Simulation summary

compound; space group; functional; states at the Fermi level [per eV per atom]
monoclinic In2Ca8Ge; C2/m, #12; r²SCAN; 0.38
rhombohedral Y8Ge3Te5; R-3m, #166; r2SCAN+rVV10; 0.26
tetragonal RhFeSrSi2; I-4m2, #119; r²SCAN; 0.39
monoclinic In3Au2MgCa2; Cm, #8; r²SCAN; 0.34
Ca3Ni7B2; R-3m; r²SCAN; 0.21
rhombohedral Ga4Pd2IrSr; R-3m, #166; r²SCAN; 0.46
ZrAu9; C2/m; r²SCAN; 0.35
hexagonal PtTi6Se2; P-62m, #189; r²SCAN; 0.47
Ca2Ru2Zn; Immm; r²SCAN; 0.36
orthorhombic CuNi5Mg6; Cmmm, #65; r²SCAN; 0.39
rhombohedral Ga3IrMg2; R-3m, #166; r²SCAN; 0.35
rhombohedral PdCo2V; R-3m, #166; r²SCAN; 0.58
rhombohedral Fe17Tb2C3; R-3m, #166; r²SCAN; 0.51
orthorhombic Co3GdP2; Pmmn, #59; r²SCAN; 0.49
orthorhombic AgLa3; Imm2, #44; r²SCAN; 0.94
cubic Ir6Y2B; Fm-3m, #225; r²SCAN; 0.40
Fe3Ni12Ge; P4/mmm; r²SCAN; 0.59
tetragonal ZnNi4Ti5; P4/mmm, #123; r²SCAN; 0.82
orthorhombic InAg8Mg2; Imm2, #44; r²SCAN; 0.28
trigonal Sc4C2F3; P-3m1, #164; r2SCAN+rVV10; 0.29
monoclinic In3IrBa3; C2/m, #12; r²SCAN; 0.61
Y6Co2Cu; Immm; r²SCAN; 0.85
tetragonal PdRh2Zr; P4/mmm, #123; r²SCAN; 0.91
orthorhombic SnZn2Ir2RhY3; Amm2, #38; r²SCAN; 0.64
tetragonal Cu4ULuSi4; P4/mmm, #123; r²SCAN; 0.31
orthorhombic Pt2Fe; Cmcm, #63; r²SCAN; 0.65
tetragonal ordered Mg0.8Zn0.2Ga; P4/mmm, #123; r²SCAN; 0.33
monoclinic YCaSr2Te4; P2/m, #10; r2SCAN+rVV10; 0.29
tetragonal Ag8Cu4Ca; I4/mmm, #139; r²SCAN; 0.29
tetragonal InRh5Sc4; P4/mmm, #123; r²SCAN; 0.22
Ir2GeSi; P21/c; r²SCAN; 0.40
monoclinic Ga2In5Y4; P2/m, #10; r²SCAN; 0.51